GaN, complex formed by F in an interstitial position and F in an interstitial position, charge -1, Cs symmetry, local vibrational mode: the highest of 4 found about its light atoms, in a phonon gap by DFT (r2SCAN) => fractional contribution to the kinetic energy of the mode from one nitrogen atom located 2.29 Å from the defect fluorine 0.53, fraction of the mode's kinetic energy on the defect F atom that is closer to its nearest Ga 0.12, fractional contribution to the mode's kinetic energy from the defect fluorine atom whose nearest gallium neighbour is further away 0.11
zinc-blende GaP (F-43m), N on P's site next to interstitial H, charge +1, C3v symmetry, local vibrational mode: the 4th highest of 4 by DFT (r2SCAN) => KE(defect N)/KE(mode) 0.64, KE(defect H)/KE(mode) 0.04, fraction of the mode's kinetic energy on a Ga atom 2.06 Å from the defect's N atom (largest fraction among 3 such atoms) 0.03, 2nd largest fractional contribution to the mode kinetic energy among the 3 Ga neighbours 2.06 Å away from the N of the defect 0.03, 3rd highest kinetic energy distribution (KED) fraction among the 3 gallium atoms 2.06 Å from the defect's nitrogen 0.03, angle between ⟨111⟩ and the displacement of the defect N atom 0 °
α-quartz GeO2 (P3121), vacancy of O next to interstitial H, charge +1, C1 symmetry, local vibrational mode: the 4th highest of 4, mostly of atoms other than the defect's H, in a phonon gap by DFT (r2SCAN) => fractional contribution to the kinetic energy of the mode from one oxygen atom located 1.00 Å from the defect hydrogen 0.58, squared amplitude of the normalized mass-weighted eigenvector on an O atom close to the defect 0.09, KE(defect H)/KE(mode) 0.04
β-Ga2O3 (C2/m), Be on Ga's site next to F on O's site, charge 0, at a 4-fold site of Ga and a 3-fold site of O, Cs symmetry, local vibrational mode: the highest of 2 by DFT (r2SCAN) => KE(defect Be)/KE(mode) 0.69, mode kinetic energy fraction on O at 1.57 Å from the defect Be atom (higher value of 2 such neighbors) 0.13, fraction of the mode's kinetic energy on an O atom 1.57 Å from the defect's Be (smaller fraction of 2 such atoms) 0.12
zinc-blende InP (F-43m), Be on In's site next to P on In's site, charge 0, Cs symmetry, local vibrational mode: the 2nd highest of 13 found about its light atoms by DFT (r2SCAN) (remark: further local modes may be missing) => KE(defect Be)/KE(mode) 0.82, kinetic energy fraction of the mode localized on a P neighbor at 2.27 Å from the defect Be 0.06, squared amplitude of the normalised mass-weighted eigenvector on a P atom 2.24 Å from the defect Be, larger of 2 such values 0.05, lower of the kinetic energy distribution (KED) fractions for the 2 phosphorus atoms 2.24 Å from the defect's beryllium 0.05, angle between ⟨100⟩ and the displacement of the defect Be atom 19 °
hexagonal La2O3 (P-3m1, No. 164), complex formed by a substitutional N impurity at the O site and a La vacancy, charge +2, at a 4-fold site of O, C1 symmetry, local vibrational mode: the highest of 3, mainly a stretch of O-N by DFT (r2SCAN) => KE(defect N)/KE(mode) 0.52, fractional contribution to the kinetic energy of the mode from one oxygen atom located 1.25 Å from the defect nitrogen 0.39, fractional contribution to the kinetic energy of the mode from one oxygen atom located 1.27 Å from the defect nitrogen 0.09, vibration angle of the defect's N atom with respect to the c-axis 76 °